First-principles data

## Na3BiSe4 (I-43m)
WC results
calculated largest energy gap near the Fermi level: 1.729 eV
calculated occupied-unoccupied gap: 0.000 eV

## ordered Ge₁.₅Si₁.₅N₄ (Pm), neutral Ge-site vacancy (site 2 of 3), 28-atom simulation cell
DFT (PBEsol) results
remark: doubtful: the moment doesn't fit the electron count, so bands are partly filled on this k-mesh
calculated largest energy gap near the Fermi level: 2.351 eV
calculated occupied-unoccupied gap: 0.000 eV

## ScHO₂ (Cmc2₁), N atom occupying an O lattice site (3-fold site), 25% N substitution
rev-vdW-DF2 results
calculated largest energy gap near the Fermi level: 3.314 eV
calculated occupied-unoccupied gap: 0.000 eV

## Al₃BN₄ (Cmc2₁), neutral Al self-interstitial, 32-atom simulation cell
DFT (PBE) results
calculated largest energy gap near the Fermi level: 1.297 eV
calculated occupied-unoccupied gap: 0.225 eV